First-principles data

Compound & Theory & Remark & Result \\
\hline
a single Ag adatom on Pt(111) under 1.5% of biaxial compression & transition-state theory on r2SCAN+rVV10 & not checked against measurements; the program warned about an electronic state; only a scale, as the barrier is under 3 kT & rate constant k_hop(250 °C) per path, easiest direction 1.2e+11 s⁻¹; rate constant k_hop(400 °C) per path, easiest direction 2.1e+11 s⁻¹ \\
a single Pt adatom on monolayer MoSe2 & transition-state theory on rev-vdW-DF2 with r2SCAN+rVV10's prefactor & the same calculation in r2SCAN+rVV10 missed its lab check on barriers & rate constant k_hop(25 °C) per path, easiest direction 970 s⁻¹; rate constant k_hop(100 °C) per path, easiest direction 86000 s⁻¹; rate constant k_hop(250 °C) per path, easiest direction 1.4e+07 s⁻¹; rate constant k_hop(400 °C) per path, easiest direction 2.4e+08 s⁻¹ \\
Pt/Ir(100) (single adatom) & transition-state theory on PBEsol with r2SCAN+rVV10's prefactor & the same calculation in r2SCAN+rVV10 missed its lab check on barriers & rate constant k_hop(25 °C) per path, easiest direction 1.6e-06 s⁻¹; rate constant k_hop(100 °C) per path, easiest direction 0.0069 s⁻¹; rate constant k_hop(250 °C) per path, easiest direction 98 s⁻¹; rate constant k_hop(400 °C) per path, easiest direction 20000 s⁻¹ \\
single Na adatom on clean MgO(100) & transition-state theory on PBEsol with r2SCAN+rVV10's prefactor & the same calculation in r2SCAN+rVV10 missed its lab check on barriers & rate constant k_hop(25 °C) per path, easiest direction 2.4e+10 s⁻¹; rate constant k_hop(100 °C) per path, easiest direction 7.1e+10 s⁻¹; rate constant k_hop(250 °C) per path, easiest direction 2.4e+11 s⁻¹ \\
one palladium atom adsorbed on a 1T-phase SnS2 monolayer & transition-state theory on PBEsol with r2SCAN+rVV10's prefactor & the same calculation in r2SCAN+rVV10 missed its lab check on barriers & rate constant k_hop(25 °C) per path, easiest direction 0.0019 s⁻¹; rate constant k_hop(100 °C) per path, easiest direction 2.7 s⁻¹; rate constant k_hop(250 °C) per path, easiest direction 10000 s⁻¹; rate constant k_hop(400 °C) per path, easiest direction 1e+06 s⁻¹ \\
Ti/Au(111) (single adatom) & transition-state theory on PBEsol with r2SCAN+rVV10's prefactor & the same calculation in r2SCAN+rVV10 missed its lab check on barriers; the adatom is metastable, as it's lower once it enters or rearranges the surface; only a scale, as the barrier is under 3 kT & rate constant k_hop(25 °C) per path, easiest direction 2.5e+11 s⁻¹; rate constant k_hop(100 °C) per path, easiest direction 4e+11 s⁻¹; rate constant k_hop(250 °C) per path, easiest direction 7.1e+11 s⁻¹; rate constant k_hop(400 °C) per path, easiest direction 9.7e+11 s⁻¹ \\
Cl/α-quartz SiO2(0001) (single adatom, bare siloxane-terminated surface) & transition-state theory on PBEsol & the same calculation in r2SCAN+rVV10 missed its lab check on barriers; the prefactor is assumed, and may be tenfold off; only a scale, as the barrier is under 3 kT & rate constant k_hop(250 °C) per path, easiest direction 7.8e+11 s⁻¹; rate constant k_hop(400 °C) per path, easiest direction 1.8e+12 s⁻¹ \\
one chromium atom adsorbed on a 1T-phase ZrS2 monolayer & transition-state theory on r2SCAN+rVV10 & this method missed its lab check on barriers; may depend on the cell and k-mesh & rate constant k_hop(25 °C) per path, easiest direction 99 s⁻¹; rate constant k_hop(100 °C) per path, easiest direction 14000 s⁻¹; rate constant k_hop(250 °C) per path, easiest direction 4e+06 s⁻¹; rate constant k_hop(400 °C) per path, easiest direction 9.1e+07 s⁻¹ \\